Crystal & Symmetry & Theory & Energy of formation [eV per atom] \\
\hline
F7Na2Os & P1, #1 & r²SCAN & -2.45 \\